PBEsol + Boltzmann transport with a constant mean free path run on CaRh2B2 (Fddd), r2SCAN structure, axes a < b < c (remark: not checked against measurements) finished: Δρ⊥/ρ0 (orbital, averaged over three axes, Bλ = 100 T·nm) = 2.5 %, Δρ⊥/ρ0 (orbital, averaged over three axes, Bλ = 1000 T·nm) = 73 %, orbital contribution to the longitudinal magnetoresistance at Bλ = 100 T nm, averaged over x, y and z = 0.80 %, orbital contribution to the longitudinal magnetoresistance at Bλ = 1000 T nm, averaged over x, y and z = 16 %
r²SCAN+rVV10 run on a-Si2N2O, reaction Si-O + H2 → Si-H + H-O of one molecule with one Si-O bond, for one 1.64 Å Si–O bond selected for low transition-state energy, attacked Si coordinated by 1 O and 3 N, leaving O by 2 Si, Si–O–Si angle 115° (remark: this method missed its lab check on reaction energies; a learned potential made the glass; the attacked bond doesn't fully break) finished: ΔrG at 25 °C and gas partial pressures of 1 bar each = 1.61 eV, ΔrG at 400 °C and gas partial pressures of 1 bar each = 2.11 eV, ΔrG at 900 °C and gas partial pressures of 1 bar each = 2.77 eV
LAK on r²SCAN geometries run on amorphous InGaZnO4 (cooled at 3 K/ps), O atom (bonded to 1 In and 2 Ga; 3.17 Å from the defect) at an O vacancy holding one H (charge -1; as H on metal; the missing O was bonded to 2 In and 1 Ga; nearest metals Ga at 1.7 Å, In at 1.8 Å, In at 2.2 Å, Ga at 3.3 Å and Zn at 3.5 Å) (remark: such values missed their lab check; a learned potential made the glass; it may ionize in a larger cell; metals trap two of the electrons, and in HSE06 such forms are almost never as stable as charge +1) finished: oxygen-17 quadrupolar coupling C_Q = 5.23 MHz
scalar-relativistic LDA run on isolated neutral K–La atom pair, lowest-energy state found, with respect to the isolated atoms (remark: not checked against measurements) finished: pair interaction energy at an interatomic distance of 2 Å = 4.501 eV, pair interaction energy at an interatomic distance of 2.2 Å = 1.819 eV, pair interaction energy at an interatomic distance of 2.4 Å = 0.533 eV, pair interaction energy at an interatomic distance of 2.6 Å = -0.075 eV, pair interaction energy at an interatomic distance of 2.8 Å = -0.392 eV, pair interaction energy at an interatomic distance of 3 Å = -0.578 eV
HSE06 on r²SCAN geometries run on a-InGaZnO (In:Ga:Zn = 1:2:1), Ga atom (bonded to 4 O; 2.52 Å from the defect) at interstitial H (charge -1; as a hydroxyl; nearest metals Ga at 2.5 Å, Ga at 2.6 Å, Ga at 2.9 Å, Ga at 3.0 Å and Zn at 3.2 Å) (remark: such values missed their lab check; a learned potential made the glass; metals trap two of the electrons, and in HSE06 such forms are almost never as stable as charge +1) finished: C_Q(⁷¹Ga) = 17.6 MHz
r²SCAN ΔSCF on r²SCAN+rVV10 geometries run on Ru(0001) slab with an ordered (2×2) overlayer of O adatoms in threefold hcp positions (¼ monolayer), surface O atom (bonded to 3 Ru, and to Pt of the adsorbate; 0.1 Å above the adsorbate-free surface's top heavy atom) beside intact adsorbed Pt(MeCp)Me3, surface coverage 0.99 nm⁻² (remark: its lab check passed, but had no case like this; partly dissociated, with a bond stretched by over 18%) finished: O 1s XPS peak position on a Fermi-referenced binding-energy scale calibrated with one measured line = 530.36 eV
DFT-r2SCAN run on charge-compensated Sr-doped tetragonal Hf0.5Zr0.5O2 (P42/nmc) with Sr on 3.12% of cation sites and vacancies on 1.56% of O sites, εxx = εyy = 0% referred to the polar phase's (111) plane, this phase's own lowest-energy orientation, one SQS realization, Zr16Hf15SrO63 (remark: not checked against measurements; the tetragonal cell is distorted, and is tetragonal only on average) finished: orientationally averaged ε∞ = 4.83
CCSD(T)//ωB97X-D3(BJ) run on polar dissociation of an isolated ClO3F molecule to ClO3⁺ and F⁻ by electron impact (remark: not checked against measurements) finished: thermochemical threshold Eth(0 K) = 10.28 eV